ScVSe2Te2 (#187), +2% biaxial strain in the (0001) plane / rSCAN / net magnetic moment μ: 0.19 μB/atom